Simulation summary

HSE06-D3(BJ)//r²SCAN+rVV10 predicts that the reaction Ga* + 3 F* + 3 Hacac(g) → Ga vacancy + Ga(acac)3(g) + 3 HF(g) at a top Ga atom (originally bonded to 5 F) on fivefold site on the (01-12) surface of GaF3 (A = 2.01 nm² per surface cell) (remark: r2SCAN+rVV10 missed its lab check on which materials etch) has a ΔE_overall per atom removed of 3.07 eV.

r2SCAN predicts that a vanadium substitutional on La in A-La2O3 has a V–O nearest-neighbour bond length for charge -1 of 2.03 Å, a magnitude of the V displacement from its lattice site for defect charge -1 of 0.09 Å, a V–O nearest-neighbour bond length for charge -2 of 2.07 Å, a magnitude of the V displacement from its lattice site for defect charge -2 of 1.08 Å, a V–O nearest-neighbour bond length for charge -4 of 2.06 Å and a magnitude of the V displacement from its lattice site for defect charge -4 of 0.77 Å.

PBEsol on r²SCAN geometries gives an extra Cu atom in amorphous HfSiO4 (charge +1, Fermi level at mid-gap, mean over cells' lowest sites) (remark: not checked against measurements; a learned potential made the glass) a solution energy relative to bulk Cu of 0.86 eV and a solution energy referenced to the isolated Cu atom of -3.21 eV.

r2SCAN gives Na1 O4 Pt3 (No. 223) (at the r2SCAN equilibrium geometry) a product of bulk resistivity and electron mean free path, ρ₀λ, for constant mean free path of 22.7 ×10⁻¹⁶ Ω m².

ωB97X-D3(BJ) gives gaseous ReO2Br (name: bromodioxorhenium) a harmonic wavenumber of normal mode 1 of 6 in order of increasing frequency of 107 1/cm, a harmonic wavenumber of normal mode 2 of 6 in order of increasing frequency of 145 1/cm, a harmonic wavenumber of normal mode 3 of 6 in order of increasing frequency of 268 1/cm, a harmonic wavenumber of normal mode 4 of 6 in order of increasing frequency of 372 1/cm, a harmonic wavenumber of normal mode 5 of 6 in order of increasing frequency of 1042 1/cm and a harmonic wavenumber of normal mode 6 of 6 in order of increasing frequency of 1114 1/cm.

RPBE + defect scattering theory predicts that substitutional Zn in Rh (No. 225) has a Δρ0/c in the dilute limit of 3.09 μΩ cm per at.%.

transition-state theory on optB88-vdW//r²SCAN+rVV10 gives the reaction [C4H9O3P]H* + RuO4 → [C4H9O3P]RuO3(OH)* at a full inhibitor layer of butylphosphonic acid (bound by BuPO3H2 → PC4H10O3* + ½ H2; 5.4 per nm²), less one molecule per cell, on bare Cu(111) (1.48 nm² cell, gas at 10 Pa) (remark: not checked against measurements; from a constrained structure, not a true saddle; its electronic state is in doubt; the adsorbed precursor is ionized, so this holds only at about one per cell; the rate leaves out the wait in a deeper state, so may be far too fast; the reference layer relaxed to a lower form; the top may be a constrained point on the way into the layer; with estimated vibrations) a common logarithm of the net per-site reaction rate in s⁻¹ at 150 °C, competition from other reactions ignored of -0.5, a common logarithm of the net per-site reaction rate in s⁻¹ at 250 °C, competition from other reactions ignored of -0.5 and a common logarithm of the net per-site reaction rate in s⁻¹ at 350 °C, competition from other reactions ignored of -2.0.

rev-vdW-DF2//r²SCAN+rVV10 gives the etch step *HfF5 + *O + HF(g) + HF(g) → *HfF5-F + *O-H + HF(g) (HF splitting its H-F bond over HfF5 and O, with a second HF as the proton's relay) on m-HfO2(-111) fluorinated to 18.3 F per nm² (A = 1.31 nm² per surface cell) (remark: not checked against measurements; the surface is metastable, as it has a lower form) a co-adsorption energy of both molecules before reaction (negative if bound) of -1.22 eV.

transition-state theory on HSE06-D3(BJ)//r²SCAN+rVV10 predicts that the reaction N-H* + Hf(NO3)4 → N-Hf(NO3)3* + HNO3 at a full inhibitor layer of acetic acid (bound by AcOH + NH2* → C2H3O2* + NH3; 4.3 per nm²), less one molecule per cell, on a-Si3N4 slab terminated by NH2 (4.3 nm⁻²) and NH (4.3 nm⁻²) (in-plane cell area 1.16 nm², pressure of the gas 10 Pa) (remark: not checked against measurements; its edge-sharing tetrahedra may be unusually reactive; one patch of a glass that a learned potential made; the slab has a lower form; with estimated vibrations) has a common logarithm of the net per-site reaction rate in s⁻¹ at 150 °C, competition from other reactions ignored of -5.8, a common logarithm of the net per-site reaction rate in s⁻¹ at 250 °C, competition from other reactions ignored of -5.4 and a common logarithm of the net per-site reaction rate in s⁻¹ at 350 °C, competition from other reactions ignored of -5.1.

ωB97M-V/SMD//B3LYP-D4 predicts that the aqueous cleavage of the Si-Si bond of SiH3-SiH3 (a cluster model of silicon) by HF (3 further explicit waters, etchant at 1 mol/L, an alternative to the lowest path found, direct path with no adduct) (remark: this method missed its lab check) has a maximum Gibbs energy rise from the reactants or any minimum to a later transition state at 25 °C of 112.0 kJ mol⁻¹.

ωB97M-V//ωB97X-D3(BJ) predicts that the gas-phase ion-pair formation e⁻ + CrO(OH) → CrO⁺ + OH⁻ + e⁻ (remark: not checked against measurements) has a 0 K thermochemical threshold energy of 10.84 eV.

r²SCAN+rVV10 predicts that the reaction Si-N + H2O → Si-OH + H-N of one molecule with one Si-N bond in non-crystalline SiBCN with 8 atom % H (represented by Si28B24N54C8H10) (one typical scissile bond (1.71 Å), attack at Si bearing 3 N and 1 C, leaving-group N attached to 1 H and 2 Si at 114° and 128° to the scissile bond) (remark: this method missed its lab check on reaction energies; the glass is a bond-switching model; this glass's gap and easiest reactions may be those of defects; the attacked bond doesn't fully break) has a change in Gibbs free energy on reaction at 1 bar per gaseous species and 25 °C of 1.68 eV, a change in Gibbs free energy on reaction at 1 bar per gaseous species and 400 °C of 2.31 eV and a change in Gibbs free energy on reaction at 1 bar per gaseous species and 900 °C of 3.11 eV.

r²SCAN+rVV10 gives interstitial B at the coincidence interface of Al-terminated θ-CuAl2(001) with two sheets of graphene (most stable interstitial site, one solute atom per 1.08 nm², matched at 3:20 surface cells, rotated by 15°, graphene strained by 3.5% and -0.4%) (remark: not checked against measurements; an idealized interface, with no sites tried inside the graphene) an energy change on segregation from an interstitial site in bulk CuAl2 (negative if energetically favourable) of -0.05 eV.

r²SCAN on HSE06 geometries predicts that F at an interstitial site adjacent to an O substitutional on N in wurtzite GaN (No. 186) (charge +1, spin 1/2, about C1 symmetry, nucleus: Ga with 4 N at 1.95 to 1.96 Å, 2.7 Å from the atom with the most spin) (remark: this charge is never the stable one; the isotropic part lacks core polarization; in a test radical the isotropic part was over 25% off the all-electron value) has an A_iso(⁶⁹Ga) of -25.5 MHz and a b(⁶⁹Ga) (axial hf term, A∥ = a + 2b) of 0.58 MHz.

DD-r²SCAN gives the N self-interstitial adjacent to H at an interstitial site in 2H-AlN (charge-state-specific ground-state geometry) (remark: not checked against measurements) a transition level ε(+1/0) measured from the VBM of 2.40 eV, a rate of change with pressure of ET − EV for the (+1/0) level of -7 meV/GPa and a pressure coefficient of EC − ε(+1/0) of 51 meV/GPa.

r²SCAN + transition-state theory with r²SCAN vibrations predicts that Ni1 Si1 (No. 62) (0.2 at% Ni above stoichiometry) (remark: this method missed its lab check on diffusion in compounds; a lower path may exist) has an Arrhenius activation energy of the a-axis net-transport diffusion coefficient (not the tracer one) of Si at 300 °C of 2.05 eV, a base-10 logarithm of the net-transport diffusion coefficient of silicon along [100], as distinct from its tracer value, in cm²/s at 100 °C of -29.9, a base-10 logarithm of the net-transport diffusion coefficient of silicon along [100], as distinct from its tracer value, in cm²/s at 300 °C of -20.3, a base-10 logarithm of the net-transport diffusion coefficient of silicon along [100], as distinct from its tracer value, in cm²/s at 400 °C of -17.6, a pre-exponential factor of the net-transport (not tracer) diffusion coefficient of Si along a of 0.005 cm²/s and an activation volume ΔV* of the net-transport diffusion coefficient of Si along a (not the tracer coefficient) of 1.02 atomic volumes.

harmonic transition-state theory on r²SCAN+rVV10//rev-vdW-DF2 predicts that Al–I scission in adsorbed [MeC(NMe)2]AlI yielding surface-bound [MeC(NMe)2]Al and I fragments on Al/Co-terminated CoAl(110) (Me-amd: N,N'-dimethylacetamidinate) (remark: the same calculation in rev-vdW-DF2 missed its lab check on barriers; a bond is so stretched that an adsorbate may be little more than its pieces; the slab's lower magnetic state isn't used) has a base-10 logarithm of the forward reaction rate constant in s⁻¹ at 200 °C of 10.4, a base-10 logarithm of the forward reaction rate constant in s⁻¹ at 300 °C of 10.7 and a base-10 logarithm of the forward reaction rate constant in s⁻¹ at 400 °C of 10.9.

r2SCAN gives a Zn atom (bonded to 4 O; 3.95 Å from the defect) at an O vacancy (charge 0; the missing O was bonded to 3 In and 1 Zn; nearest metals In at 1.2 Å, Zn at 2.1 Å, In at 2.3 Å, In at 3.1 Å and In at 3.2 Å) in amorphous In-Zn oxide (In:Zn = 1:2) (remark: not checked against measurements; a learned potential made the glass; the structure isn't a minimum in HSE06; with the core hole its sign may differ) a Zn 1s BE shift (initial state only) vs. mean Zn BE of the defect-free film of 0.01 eV and a change in the atom's initial-state Zn 1s binding energy on introducing the defect of 0.14 eV.

binary-encounter-Bethe (BEB) theory on Hartree-Fock orbitals with an ωB97M-V threshold gives gaseous SnCl2(OMe) (name: dichloro(methoxo)tin) (remark: not checked against measurements) a total electron impact ionisation cross-section at 10 eV of 0.0690 Å², a total electron impact ionisation cross-section at 12 eV of 0.263 Å², a total electron impact ionisation cross-section at 15 eV of 1.58 Å², a total electron impact ionisation cross-section at 20 eV of 4.69 Å², a total electron impact ionisation cross-section at 30 eV of 9.11 Å² and a total electron impact ionisation cross-section at 50 eV of 12.8 Å².

r2SCAN gives an In atom (bonded to 6 O; 3.91 Å from the defect) at interstitial H (charge -1; as H on metal; nearest metals In at 1.8 Å, Zn at 1.9 Å, Ga at 2.7 Å, In at 2.9 Å and In at 3.3 Å) in amorphous In-Ga-Zn oxide (In:Ga:Zn = 3:1:1) (remark: such values missed their lab check, which had only other elements; a learned potential made the glass; usually not the lowest form at this charge) a C_Q (e²qQ/h) of ¹¹⁵In of 293 MHz and a quadrupolar asymmetry of 0.56.

scalar-relativistic MP2 predicts that the isolated neutral Br–Au diatomic system (lowest electronic state found, classical scattering, repulsive part of the potential, vs. center-of-mass energy) (remark: not checked against measurements; less sure, as one determinant describes the pair poorly) has a cross section for momentum transfer at an energy of 1000 eV of 1.87 Å² and a cross section for momentum transfer at an energy of 3000 eV of 1.03 Å².

HSE06 gives interstitial F next to interstitial H in bixbyite In2O3 (Ia-3) (charge +1, spin 1/2, about C1 symmetry, nucleus: In with 6 O at 2.09 to 2.24 Å, 2.24 Å from the atom with the most spin) (remark: the defect's images may have set the spin's place; the isotropic part lacks core polarization) an indium-115 isotropic HFC constant of -287 MHz and an axial hyperfine parameter b for indium-115 (with A∥ = a + 2b) of -5.86 MHz.

r²SCAN+rVV10 predicts that the reaction Si-C + HF → Si-F + H-C of one molecule with one Si-C bond in amorphous hydrogenated silicon carbonitride (a-SiCN:H) containing 21 at.% hydrogen (Si46N32C26H28 model) (at one 1.88 Å bond picked as typical, with the attacked Si bonded to 4 C, and the leaving C to 1 H and 3 Si at angles of 92°, 113° and 137° to the bond, at the transition state) (remark: the glass is a bond-switching model; the highest of 2 saddles) has an imaginary frequency (rest of the glass fixed) of 148 1/cm, a Si(attacked)–C(leaving) distance of 2.05 Å, a Si···F separation of the attacked centre and the guest molecule's F of 2.17 Å, a distance d(F–H) between the molecule's F and the H being transferred of 1.47 Å and a distance between the leaving C and the transferred H of 1.17 Å.

LC-ωPBE-D3(BJ)/SMD//B3LYP-D4 gives the aqueous cleavage of the Si-Cl bond of Si(SiH3)3-Cl (a cluster model of silicon after a halogen's etch) by HF2⁻ (3 further explicit waters, etchant at 1 mol/L, direct path with no adduct) (remark: this method missed its lab check) a ΔGRC relative to isolated reactants (T = 25 °C) of 25.7 kJ mol⁻¹ and a Gibbs energy ΔG of the post-reactive complex relative to the reactants at infinite separation (25 °C) of -16.6 kJ mol⁻¹.